rhombohedral lanthanum aluminate, phosphorus in an interstitial position (Pᵢ) by DD-RSH-CAM => distance from the P atom to its nearest neighbour, O (charge +5) 1.50 Å, distance from the P atom to its nearest neighbour, O (charge +3) 1.56 Å, distance from the P atom to its nearest neighbour, O (charge +1) 1.70 Å, distance from the P atom to its nearest neighbour, O (charge -1) 1.63 Å